Computed values

## a shorted capacitor of polar (Pca21) Hf0.5Zr0.5O2 (001) between Mo(110) electrodes, 8 cation planes thick, ordered alloy, bcc Mo strained to fit the film, abrupt single-domain model, polarization counted from cubic fluorite, with 1/2 O added for each outermost cation at its top interface, polarized away from the top interface, at the interface that the polarization points away from
r2SCAN+rVV10 results
remark: not checked against measurements
area-normalised count of contacts from film oxygen to electrode molybdenum: 29.0 per nm²
shortest contact distance between film O and electrode Mo atoms: 2.05 Å
mean interfacial bond length between film O and electrode Mo: 2.19 Å
area-normalised count of contacts from film zirconium to electrode molybdenum: 12.6 per nm²
shortest contact distance between film Zr and electrode Mo atoms: 3.00 Å
mean interfacial bond length between film Zr and electrode Mo: 3.57 Å